## tetragonal K2MnGeTe4 in I-42m
r2SCAN+rVV10 results
electrons per atom (filled shells, Ge 4p): 2.5
electrons per atom (filled shells, Te 5s): 1.8
band centre from the valence band top (filled shells, Te 5s): -10.35 eV
electrons per atom (filled shells, Te 5p): 4.7
band centre from the valence band top (filled shells, Te 5p): -1.78 eV

## triclinic C28H14I2N4S12 in P-1
r2SCAN+rVV10 results
electrons per atom (filled shells, S 3p): 3.7
band centre from the Fermi level (filled shells, S 3p): -4.94 eV
electrons per atom (filled shells, I 5p): 4.8
band centre from the Fermi level (filled shells, I 5p): -3.32 eV

## trigonal EuTiSbO6 in P312
r2SCAN meta-GGA results
electrons per atom (filled shells, Sb 5s): 0.7
band centre from the valence band top (filled shells, Sb 5s): -7.42 eV
electrons per atom (filled shells, Sb 5p): 1.0
band centre from the valence band top (filled shells, Sb 5p): -4.42 eV
electrons per atom (filled shells, O 2p): 4.9
band centre from the valence band top (filled shells, O 2p): -2.12 eV

## CsNpV2O8 in C2/m
r2SCAN+U results
electrons per atom (filled shells, Cs 5p): 6.0
band centre from the valence band top (filled shells, Cs 5p): -6.58 eV
electrons per atom (filled shells, Np 6d): 1.5
band centre from the valence band top (filled shells, Np 6d): -4.04 eV
electrons per atom (filled shells, Np 5f): 3.5
band centre from the valence band top (filled shells, Np 5f): -1.91 eV

## cubic Rb6MnCl8 in Fm-3m
r2SCAN+U+rVV10 results
electrons per atom (filled shells, Rb 4p): 6.0
band centre from the valence band top (filled shells, Rb 4p): -9.25 eV
electrons per atom (filled shells, Mn 3d): 5.2
band centre from the valence band top (filled shells, Mn 3d): -2.44 eV
electrons per atom (filled shells, Cl 3p): 5.8
band centre from the valence band top (filled shells, Cl 3p): -1.53 eV

## tetragonal EuIrAl4Si2 in P4/mmm
r2SCAN meta-GGA results
electrons per atom (filled shells, Al 3p): 2.0
band centre from the Fermi level (filled shells, Al 3p): -4.27 eV
electrons per atom (filled shells, Si 3p): 3.0
band centre from the Fermi level (filled shells, Si 3p): -3.71 eV

## NiRuZnGe in F-43m
r2SCAN meta-GGA results
electrons per atom (filled shells, Ni 3d): 9.0
band centre from the Fermi level (filled shells, Ni 3d): -2.35 eV
electrons per atom (filled shells, Ru 4d): 7.8
band centre from the Fermi level (filled shells, Ru 4d): -2.81 eV
electrons per atom (filled shells, Zn 3d): 9.9
band centre from the Fermi level (filled shells, Zn 3d): -7.97 eV

## monoclinic Tl2VF6 in C2/m
r2SCAN+U results
electrons per atom (filled shells, Tl 6s): 1.9
band centre from the valence band top (filled shells, Tl 6s): -2.73 eV
electrons per atom (filled shells, Tl 6p): 0.4
band centre from the valence band top (filled shells, Tl 6p): -4.51 eV
electrons per atom (filled shells, V 3d): 2.7
band centre from the valence band top (filled shells, V 3d): -4.15 eV

## orthorhombic LaNiCu2 in Cmcm
r2SCAN meta-GGA results
electrons per atom (filled shells, La 5d): 2.5
band centre from the Fermi level (filled shells, La 5d): -2.52 eV
electrons per atom (filled shells, La 4f): 0.2
band centre from the Fermi level (filled shells, La 4f): -1.97 eV
electrons per atom (filled shells, Ni 3d): 8.9
band centre from the Fermi level (filled shells, Ni 3d): -1.76 eV

## monoclinic RhTiTe4 in C2/m
r2SCAN+rVV10 results
electrons per atom (filled shells, Te 5p): 4.2
band centre from the Fermi level (filled shells, Te 5p): -2.97 eV

## monoclinic BaLaMnSnO6 in Cm
r2SCAN+U results
electrons per atom (filled shells, Mn 3d): 4.9
band centre from the valence band top (filled shells, Mn 3d): -3.89 eV
electrons per atom (filled shells, Sn 5s): 0.6
band centre from the valence band top (filled shells, Sn 5s): -7.57 eV
electrons per atom (filled shells, Sn 5p): 0.9
band centre from the valence band top (filled shells, Sn 5p): -4.94 eV

## cubic Cs2RbVBr6 in Fm-3m
r2SCAN+U+rVV10 results
electrons per atom (filled shells, Br 4p): 5.6
band centre from the valence band top (filled shells, Br 4p): -1.56 eV

## LaNiGa2Al4 in P4/mmm
r2SCAN meta-GGA results
electrons per atom (filled shells, Ga 4s): 1.0
band centre from the Fermi level (filled shells, Ga 4s): -7.25 eV
electrons per atom (filled shells, Ga 4p): 2.3
band centre from the Fermi level (filled shells, Ga 4p): -3.19 eV
electrons per atom (filled shells, Al 3p): 2.1
band centre from the Fermi level (filled shells, Al 3p): -3.76 eV

## orthorhombic Ba3ScBi3 in Cmce
r2SCAN+rVV10 results
electrons per atom (filled shells, Bi 6p): 4.7
band centre from the valence band top (filled shells, Bi 6p): -1.15 eV

## orthorhombic Pt2RhS4 in Imma
r2SCAN meta-GGA results
electrons per atom (filled shells, Pt 5d): 8.5
band centre from the Fermi level (filled shells, Pt 5d): -3.83 eV
electrons per atom (filled shells, Rh 4d): 7.9
band centre from the Fermi level (filled shells, Rh 4d): -3.01 eV
electrons per atom (filled shells, S 3p): 4.4
band centre from the Fermi level (filled shells, S 3p): -4.76 eV

## tetragonal Mg3Ni2Ag in P4/mmm
r2SCAN meta-GGA results
electrons per atom (filled shells, Ni 3d): 9.1
band centre from the Fermi level (filled shells, Ni 3d): -1.66 eV
electrons per atom (filled shells, Ag 4d): 9.9
band centre from the Fermi level (filled shells, Ag 4d): -5.34 eV

## tetragonal Rb2KZn2F7 in I4/mmm
r2SCAN meta-GGA results
electrons per atom (filled shells, F 2p): 5.8
band centre from the valence band top (filled shells, F 2p): -2.38 eV

## rhombohedral La2Rh3In in R-3m
r2SCAN meta-GGA results
electrons per atom (filled shells, La 5d): 2.1
band centre from the Fermi level (filled shells, La 5d): -2.55 eV
electrons per atom (filled shells, La 4f): 0.2
band centre from the Fermi level (filled shells, La 4f): -1.90 eV
electrons per atom (filled shells, Rh 4d): 8.4
band centre from the Fermi level (filled shells, Rh 4d): -2.27 eV

## huntite-type neodymium aluminum borate
r2SCAN meta-GGA results
electrons per atom (filled shells, O 2p): 5.0
band centre from the valence band top (filled shells, O 2p): -3.04 eV

## Y3SnTe2 in Immm
r2SCAN+rVV10 results
electrons per atom (filled shells, Y 4d): 2.1
band centre from the Fermi level (filled shells, Y 4d): -3.09 eV
electrons per atom (filled shells, Sn 5s): 1.4
band centre from the Fermi level (filled shells, Sn 5s): -7.67 eV
electrons per atom (filled shells, Sn 5p): 3.3
band centre from the Fermi level (filled shells, Sn 5p): -1.97 eV

## UO2(OH)2 in Pbca
r2SCAN+rVV10 results
electrons per atom (filled shells, U 6d): 1.7
band centre from the valence band top (filled shells, U 6d): -2.76 eV
electrons per atom (filled shells, U 5f): 2.6
band centre from the valence band top (filled shells, U 5f): -1.30 eV
electrons per atom (filled shells, O 2p): 4.6
band centre from the valence band top (filled shells, O 2p): -2.12 eV

## monoclinic LiSr2RuO6 in P21/c
r2SCAN meta-GGA results
electrons per atom (filled shells, Ru 4d): 5.3
band centre from the Fermi level (filled shells, Ru 4d): -5.75 eV
electrons per atom (filled shells, O 2p): 5.0
band centre from the Fermi level (filled shells, O 2p): -2.63 eV

## orthorhombic ScPdAu in Cmcm
r2SCAN meta-GGA results
electrons per atom (filled shells, Sc 3d): 1.8
band centre from the Fermi level (filled shells, Sc 3d): -2.76 eV
electrons per atom (filled shells, Pd 4d): 9.4
band centre from the Fermi level (filled shells, Pd 4d): -2.83 eV
electrons per atom (filled shells, Au 5d): 9.6
band centre from the Fermi level (filled shells, Au 5d): -5.42 eV

## monoclinic C10H10N12O2Zn in P21/c
r2SCAN+rVV10 results
electrons per atom (filled shells, N 2p): 3.4
band centre from the valence band top (filled shells, N 2p): -4.04 eV
electrons per atom (filled shells, H 1s): 0.6
band centre from the valence band top (filled shells, H 1s): -6.20 eV

## orthorhombic LaMn5Ge3 in Cmcm
r2SCAN meta-GGA results
electrons per atom (filled shells, La 5d): 2.1
band centre from the Fermi level (filled shells, La 5d): -2.83 eV
electrons per atom (filled shells, La 4f): 0.2
band centre from the Fermi level (filled shells, La 4f): -1.70 eV
electrons per atom (filled shells, Mn 3d): 5.6
band centre from the Fermi level (filled shells, Mn 3d): -3.16 eV

## orthorhombic Ti5Zn in Cmmm
r2SCAN meta-GGA results
electrons per atom (filled shells, Ti 3d): 3.0
band centre from the Fermi level (filled shells, Ti 3d): -1.27 eV
electrons per atom (filled shells, Zn 3d): 9.9
band centre from the Fermi level (filled shells, Zn 3d): -7.02 eV

## triclinic C14H15NO4 in P-1
r2SCAN+rVV10 results
electrons per atom (filled shells, N 2p): 3.3
band centre from the valence band top (filled shells, N 2p): -5.65 eV

## orthorhombic La4Zn5Ge6 in Cmc21
r2SCAN meta-GGA results
electrons per atom (filled shells, Ge 4s): 1.5
band centre from the Fermi level (filled shells, Ge 4s): -8.53 eV
electrons per atom (filled shells, Ge 4p): 3.3
band centre from the Fermi level (filled shells, Ge 4p): -2.42 eV

## Tl2CdBr2F2 in I4/mmm
r2SCAN+rVV10 results
electrons per atom (filled shells, Tl 6s): 1.9
band centre from the valence band top (filled shells, Tl 6s): -3.16 eV
electrons per atom (filled shells, Tl 6p): 0.6
band centre from the valence band top (filled shells, Tl 6p): -2.68 eV
electrons per atom (filled shells, Cd 4d): 10
band centre from the valence band top (filled shells, Cd 4d): -7.19 eV

## La2AgGa in P4/mmm
r2SCAN meta-GGA results
electrons per atom (filled shells, Ga 4s): 1.2
band centre from the Fermi level (filled shells, Ga 4s): -5.93 eV
electrons per atom (filled shells, Ga 4p): 1.9
band centre from the Fermi level (filled shells, Ga 4p): -1.42 eV

## cubic Dy4Ir7Ge6 in Im-3m
r2SCAN meta-GGA results
electrons per atom (filled shells, Ge 4p): 2.9
band centre from the Fermi level (filled shells, Ge 4p): -3.76 eV

## tetragonal La2MgPd3P4 in P-4m2
r2SCAN meta-GGA results
electrons per atom (filled shells, P 3p): 3.8
band centre from the Fermi level (filled shells, P 3p): -3.96 eV